Within r2SCAN, HfZrO4 [I41/a] is found to have a strongest infrared line wavenumber of 452 cm-1, an infrared intensity IIR of the strongest IR-active phonon of 3366 km/mol, an infrared intensity sum of 6931 km/mol and a highest infrared-active longitudinal optical mode frequency of 735 cm-1.

Within r2SCAN+rVV10 and r2SCAN, plumboselite (Pb₃O₅Se) is found to have a strongest infrared line wavenumber of 388 cm-1, an infrared intensity IIR of the strongest IR-active phonon of 1096 km/mol, an infrared intensity sum of 6920 km/mol and a highest infrared-active longitudinal optical mode frequency of 795 cm-1.

monoclinic Mg₂Ba₂P₃ [C2/m, No. 12] was studied in r2SCAN+rVV10 and r2SCAN, where its strongest infrared line wavenumber equals 291 cm-1, its infrared intensity IIR of the strongest IR-active phonon equals 495 km/mol, its infrared intensity sum equals 3513 km/mol and its highest infrared-active longitudinal optical mode frequency equals 371 cm-1.

Within r2SCAN+U and HSE06, monoclinic FeNa₄O₃ [Cc, No. 9] is found to have a strongest infrared line wavenumber of 536 cm-1, an infrared intensity IIR of the strongest IR-active phonon of 477 km/mol, an infrared intensity sum of 2454 km/mol and a highest infrared-active longitudinal optical mode frequency of 647 cm-1.